First-principles data

According to PBE, a (001) slab of AgReO4 (I41/a) (11.6 Å thick layer) has a mean distance to the nearest neighbour of 1.875 Å, a distance between the film's outermost nuclei of 10.80 Å and a shortest distance between two atoms of 1.730 Å.
According to PBEsol, the (11-20) surface of CdZnSSe (R3m) (10.0 Å film) has a mean distance to the nearest neighbour of 2.388 Å, a distance between the film's outermost nuclei of 8.864 Å and a shortest distance between two atoms of 2.280 Å.
According to PBEsol, a (11-20) slab of TaNbN2 (P-6m2) (5.9 Å thick layer) has a mean distance to the nearest neighbour of 2.059 Å, a distance between the film's outermost nuclei of 4.358 Å and a shortest distance between two atoms of 1.994 Å.
According to PBEsol, a (11-20) slab of Al2GaP2As (P3m1) (7.8 Å thick layer) has a mean distance to the nearest neighbour of 2.351 Å, a distance between the film's outermost nuclei of 6.559 Å and a shortest distance between two atoms of 2.322 Å.
At the PBEsol level, a (010) slab of Ti3NbCN3 (Cm) (7.5 Å thick layer) shows a mean distance to the nearest neighbour of 2.029 Å, a distance between the film's outermost nuclei of 6.124 Å and a shortest distance between two atoms of 1.959 Å.
At the PBEsol level, the (100) surface of rutile SnO2 (P42/mnm) (7.2 Å film) shows a mean distance to the nearest neighbour of 2.033 Å, a distance between the film's outermost nuclei of 6.890 Å and a shortest distance between two atoms of 2.015 Å.
According to r²SCAN, a (001) slab of ferruccite (NaBF4) (6.9 Å thick layer) has a mean distance to the nearest neighbour of 1.545 Å, a distance between the film's outermost nuclei of 5.628 Å and a shortest distance between two atoms of 1.389 Å.
According to PBE, the (100) surface of Fe3Co2Pd (Cmmm) (4.0 Å film) has a mean distance to the nearest neighbour of 2.443 Å, a distance between the film's outermost nuclei of 2.434 Å and a shortest distance between two atoms of 2.397 Å.
At the PBEsol level, a (010) slab of InGa2Al3As6 (Cm) (6.1 Å thick layer) shows a mean distance to the nearest neighbour of 2.468 Å, a distance between the film's outermost nuclei of 4.798 Å and a shortest distance between two atoms of 2.444 Å.
At the PBEsol level, a (001)-oriented film of Ir (ca. 10 Å thick, outermost iridium exchanged for cobalt) shows a mean distance to the nearest neighbour of 2.542 Å, a height between the outermost atoms of 7.085 Å and a distance from a replaced site to the nearest atom of the rest of the film of 2.501 Å.
According to PBEsol, a (111) slab of fluorite-type NiSi2 (6.2 Å thick layer) has a mean distance to the nearest neighbour of 2.305 Å, a distance between the film's outermost nuclei of 4.386 Å and a shortest distance between two atoms of 2.303 Å.
At the PBE level, a (11-20) slab of Ti2C (R-3m) (4.6 Å thick layer) shows a mean distance to the nearest neighbour of 2.037 Å, a distance between the film's outermost nuclei of 3.009 Å and a shortest distance between two atoms of 2.015 Å.
At the LDA level, a (11-20) slab of RbLiO (P63/mmc) (5.1 Å thick layer) shows a mean distance to the nearest neighbour of 2.088 Å, a distance between the film's outermost nuclei of 4.258 Å and a shortest distance between two atoms of 1.732 Å.
According to PBE, a (110)-oriented film of In (ca. 15 Å thick, outermost indium exchanged for antimony) has a mean distance to the nearest neighbour of 3.331 Å, a height between the outermost atoms of 12.32 Å and a distance from a replaced site to the nearest atom of the rest of the film of 3.316 Å.
According to rev-vdW-DF2, a two-dimensional structure of SnGeSSe (P21/m) (layer count 1) has a mean distance to the nearest neighbour of 2.549 Å, a height between the outermost atoms of 8.193 Å, a lattice constant a of 3.985 Å and a lattice constant b of 4.308 Å.
At the PBE+D3(BJ) level, a sheet of HfZrS2Te2 (Pm) (2 layers) shows a mean distance to the nearest neighbour of 2.650 Å, a height between the outermost atoms of 9.505 Å and a mean spacing of the layers of 6.250 Å.
At the PBE level, a (11-20) slab of MoRu (P-6m2) (5.5 Å thick layer) shows a mean distance to the nearest neighbour of 2.590 Å, a distance between the film's outermost nuclei of 3.796 Å and a shortest distance between two atoms of 2.582 Å.
At the PBEsol level, the (010) surface of Pt2Mo-type VNi2 (Immm) (3.5 Å film) shows a mean distance to the nearest neighbour of 2.383 Å, a distance between the film's outermost nuclei of 1.727 Å and a shortest distance between two atoms of 2.383 Å.
According to PBEsol, a (100) slab of W2Mo3 (C2/m) (3.5 Å thick layer) has a mean distance to the nearest neighbour of 2.466 Å, a distance between the film's outermost nuclei of 2.128 Å and a shortest distance between two atoms of 2.413 Å.
According to PBEsol, a (001) slab of KSbO2 (C2/c) (9.2 Å thick layer) has a mean distance to the nearest neighbour of 2.140 Å, a distance between the film's outermost nuclei of 7.338 Å and a shortest distance between two atoms of 1.899 Å.
At the r²SCAN level, a (11-20) slab of Al3BiAsSb (P3m1) (6.4 Å thick layer) shows a mean distance to the nearest neighbour of 2.572 Å, a distance between the film's outermost nuclei of 5.145 Å and a shortest distance between two atoms of 2.422 Å.
At the PBEsol level, a (001) slab of MoSi2-type AlAu2 (17.5 Å thick layer) shows a mean distance to the nearest neighbour of 2.725 Å and a shortest distance between two atoms of 2.684 Å.
According to PBE, a (111) slab of Co (Fm-3m) (18.3 Å thick layer) has a mean distance to the nearest neighbour of 2.458 Å, a distance between the film's outermost nuclei of 16.15 Å and a shortest distance between two atoms of 2.432 Å.
According to PBEsol, a (001) slab of NiB (Cmcm) (4.5 Å thick layer) has a mean distance to the nearest neighbour of 1.923 Å, a distance between the film's outermost nuclei of 2.876 Å and a shortest distance between two atoms of 1.794 Å.
At the PBEsol level, a (001) slab of Sr2AuC (Cmcm) (5.0 Å thick layer) shows a mean distance to the nearest neighbour of 2.689 Å, a distance between the film's outermost nuclei of 2.957 Å and a shortest distance between two atoms of 2.594 Å.
According to r²SCAN, the (11-20) surface of ScInN2 (R-3m) (14.8 Å film) has a mean distance to the nearest neighbour of 2.200 Å, a distance between the film's outermost nuclei of 12.95 Å and a shortest distance between two atoms of 2.074 Å.
At the LDA level, a (10-10) slab of hexagonal Pd2Si (11.1 Å thick layer) shows a mean distance to the nearest neighbour of 2.388 Å, a distance between the film's outermost nuclei of 9.527 Å and a shortest distance between two atoms of 2.328 Å.
At the PBEsol level, the (111) surface of Na2O (Fm-3m) (12.8 Å film) shows a mean distance to the nearest neighbour of 2.396 Å, a distance between the film's outermost nuclei of 11.21 Å and a shortest distance between two atoms of 2.395 Å.
At the PBE level, the (10-10) surface of NiFe (R-3m) (5.1 Å film) shows a mean distance to the nearest neighbour of 2.449 Å, a distance between the film's outermost nuclei of 4.201 Å and a shortest distance between two atoms of 2.430 Å.
According to r²SCAN, a (110) slab of InSb (4.6 Å thick layer) has a mean distance to the nearest neighbour of 2.793 Å, a distance between the film's outermost nuclei of 2.950 Å and a shortest distance between two atoms of 2.793 Å.
According to PBEsol, a (10-10) slab of α-quartz SiO2 (P3121) (10.0 Å thick layer) has a mean distance to the nearest neighbour of 1.598 Å, a distance between the film's outermost nuclei of 9.145 Å and a shortest distance between two atoms of 1.519 Å.
At the PBE level, a (001) slab of Ta2NbGe6 (C222) (20.4 Å thick layer) shows a mean distance to the nearest neighbour of 2.639 Å, a distance between the film's outermost nuclei of 18.62 Å and a shortest distance between two atoms of 2.566 Å.